crystal  symmetry  case  method  result
AuKRbSb  P2_1/m  neutral missing K atom, 32-atom cell  DFT (r2SCAN)  mean outward shift of the defect site's first shell of neighbours -0.034 Å; largest shift of a host atom 0.718 Å
Ga2Co2Sr  I4/mmm  -  hybrid DFT (HSE06)  calculated band gap 0.00 eV
ZrHfN2 (11-20) surface  P-6m2  7.9 Å film  optB88-vdW  density of states within about 0.2 eV of the Fermi level 0.493 states/eV per atom
Sr4BaO5  C2/m  Se dopant on an O site (next to 2 Ba and 4 Sr), 10% Se  DD-RSH-CAM  calculated widest gap near the Fermi level 5.305 eV; calculated gap between filled and empty levels 5.305 eV